Calculated properties

Crystal & Space group & Case & Functional & Remark & Result \\
\hline
Co4AlB & I422 & parallel spin alignment & SOGGA & - & mean atomic volume 9.9 Å3/atom \\
TaIr3Al2 & P4/mmm & - & TPSS & - & DOS within ~0.2 eV of EF 0.266 states/eV per atom \\
CoPd2 & Cmcm & parallel spin alignment & LDA & - & mean atomic volume 13.0 Å3/atom \\
CaLiP & P6_3/mmc & - & LDA & - & mean atomic volume 18.1 Å3/atom \\
BaAl2TiO6 & P4/mmm & - & evGW0@r2SCAN & - & calculated VBM–CBM gap 1.53 eV \\
CrCo5 & Amm2 & - & MEAM (force field) & without LO-TO splitting & ω_max(Γ) 260 cm^-1 \\
Cd5MgSe4Te2 & P3m1 & - & r²SCAN & - & calculated smallest direct gap 0.674 eV \\
TaNi7 & Fm-3m & +3% uniaxial strain along [110], other dimensions held & PBEsol & doubtful & total magnetic moment per atom 0.12 μ_B/atom \\
Yb3Ag2HgGe3 & Cm & - & r²SCAN & - & E_form -0.58 eV per atom \\
Ru5Co7 & P3m1 & - & PET-OMat-S (machine-learned potential) & - & mean atomic volume 12.2 Å3/atom \\
BeZnSe2 & Cm & - & HSE06 & - & mean atomic volume 19.9 Å3/atom \\
Nb2MoWSe8 & Pm & -1% (001) biaxial strain & r2SCAN+D3(BJ) & - & maximum first-shell W–neighbour separation r_max 2.538 angstrom; strain along the (001) plane normal 0.457 % \\
Pt2FeNi2Si2 & C2/m & up-up-down spin configuration & HSE06 & doubtful: the cells may be in different spin or electronic states, so their differences needn't come from the stated change & largest on-site spin moment 2.984 μB; energy relative to the FM-initialized state -67.92 meV per Fe atom \\
ordered Al0.8Ga0.2N & I-4 & - & PBEsol & without LO-TO splitting & ω_max(Γ) 721 cm^-1 \\
Pb3STe2 & Immm & +3% (010) biaxial strain & HSE06 & - & calculated smallest direct gap 0.967 eV; directionally averaged hole effective mass (harmonic mean) 0.148 m_0; elastic strain energy 20.02 meV per atom; average in-plane stress (tensile positive) 3.137 GPa \\
ZrZnPbAl & Pmmm & -0.8% biaxial strain in the (001) plane & LDA (VWN) & doubtful & average vF 5.738 10⁵ m/s \\
Hf2Mn3Fe & R-3m & - & r²SCAN & - & DOS within ~0.2 eV of EF 0.662 states/eV per atom; largest on-site spin moment 2.017 μB \\
KPH & P1 & - & PBEsol & without LO-TO splitting & ω_max(Γ) 2099 cm^-1 \\
CS2 & P4_2/mnm & - & mBJ & doubtful & effective mass of electrons 1.77 m_0 \\
KTlCdSnS4 & I222 & - & r²SCAN & - & calculated density 4.829 g/cm^3; mean NN distance 2.663 angstrom; a 6.776 angstrom; b-axis length 7.817 angstrom; unit-cell parameter c 7.827 angstrom; avg. NN distance at the S site (2 neighbors) 2.509 angstrom \\
YScAl2N4 & I-4m2 & - & r²SCAN & - & E_form -1.54 eV per atom \\
rock-salt InAs & Fm-3m & at 3 GPa & BLYP & - & DOS within ~0.2 eV of EF 0.657 states/eV per atom; average vF 7.562 10⁵ m/s \\
Pt5Al & P4/mmm & - & HSE06 & doubtful: it includes the strain energy of another functional's geometry & E_form -0.48 eV per atom \\
Fe2Co & P-3m1 & +1.2% (0001) biaxial strain & PBEsol & - & mean atomic volume 11.2 Å3/atom \\
Ga2Al4As3Bi3 & P3m1 & - & r²SCAN & - & mean atomic volume 27.3 Å3/atom \\
RuO4 & C2/c & at 6 GPa & B1WC & - & calculated VBM–CBM gap 3.20 eV \\
Al4N3P & Amm2 & - & PBEsol & - & E_form -0.98 eV per atom \\
CSi5 & C222 & +3% (010) biaxial strain & r²SCAN & - & elastic strain energy 20.14 meV per atom; average in-plane stress (tensile positive) 6.349 GPa \\
Mn3Ge & Pm-3m & strained +1.5% in shear between [001] and [110] & r²SCAN & doubtful & elastic strain energy 1.276 meV per atom; shear stress 1.584 GPa \\
AlMo8 & I4/mmm & - & PET-OMat-S (machine-learned potential) & - & bulk elastic modulus 228 GPa \\
HfAgZn2 & Fm-3m & using the LaAgZn2 cell parameters & MACE-MPA-0 (machine-learned potential) & - & shear modulus (VRH average) 4.61 GPa; isotropic Young's modulus in the Voigt–Reuss–Hill (VRH) scheme 12.66 GPa; elastic tensor component C11 20.38 GPa; elastic tensor component C12 14.53 GPa; elastic tensor component C44 6.27 GPa; ν (Hill average) 0.372 \\
Sc3Co2Zn & P4/mmm & - & LDA & not the ground state; doubtful & calculated VBM–CBM gap 0.00 eV \\